formula & case & theory & remark & result \\
\hline
Al vacancy close to the Si$_{3}$N$_{4}$/Al$_{0.25}$Ga$_{0.75}$N interface for the two polar orientations of Al$_{0.25}$Ga$_{0.75}$N & 1.4 Å into the Al0.25Ga0.75N from interface 2, the N face, (000-1), of Al0.25Ga0.75N against Si3N4, at a site bonded to 4 N & TASK & one site in one model; includes a wider rearrangement of the stack; a broken-symmetry spin state; the same calculation in HSE06 missed its lab check & effective correlation energy U (charge +1) 0.63 eV; effective correlation energy U (charge 0) 0.12 eV \\
Ga on Al's site near the interface of Al2O3 on GaN(0001) & 4.8 Å into the amorphous Al2O3 from interface 1, the Ga face, (0001), of GaN against Al2O3, at a site bonded to 4 O & r²SCAN & one site in one model; the same calculation in HSE06 missed its lab check & effective correlation energy U (charge -1) -0.73 eV \\